VMnLu2O6 (P2_1/c)
functional: r2SCAN+U
magnetic moment per atom: 0.60 μ_B/atom

Cu2O (Pn-3m)
functional: r2SCAN+U+rVV10
B_0: 125 GPa
experiment: bulk modulus 111.96 GPa (298 K, adiabatic)

CuFe (P4/mmm)
functional: DFT (r2SCAN)
shear modulus: 70 GPa
modulus of elasticity: 183 GPa

(10-2)-oriented TaOI2Br surface (C2/m)
functional: r2SCAN+rVV10
surface formation energy: 0.15 J/m²

InFeCa (Pnma)
functional: DFT (r2SCAN)
average volume per atom: 23.4 Å3/atom

Bi2O3 (I2_13)
functional: DFT (r2SCAN)
crystal density: 8.54 g/cm³
E_compound − E_competing phases: 93 meV/atom
E_coh: 3.78 eV atom⁻¹
experiment: Bi2O3 (P21/c): cohesive energy 1735.6 kJ/mol (298 K, standard enthalpy of atomisation); Bi2O3 (α, P21/c): density 9.39 g/cm³

CsCl-type CsI (Pm-3m), (221) surface
functional: DFT (r2SCAN)
surface formation energy: 0.16 J/m²

V3BaNS4 (C2/m), transition: Néel
functional: r2SCAN linear response
Curie-Weiss temperature from linear response: 226 K

IrScBiO6 (P2_12_12_1)
functional: r2SCAN+rVV10
largest site-resolved magnetic moment: 0.45 μ_B
μ_0M: 0.00 T
unsigned degree of spin polarisation at E_F: 0.00 %
energy advantage of parallel spin alignment over the best alternative arrangement: -29 meV per magnetic atom

(110)-oriented SnHg2S4 surface (P-42m)
functional: r2SCAN+rVV10
surface formation energy: 0.41 J/m²

RhMnLaO4 (P3)
functional: r2SCAN+U
E_form: -2.27 eV atom⁻¹

(01-1)-oriented Zn2Se2O7 surface (P1)
functional: DFT (r2SCAN)
remark: may be polar
surface formation energy: 0.79 J/m²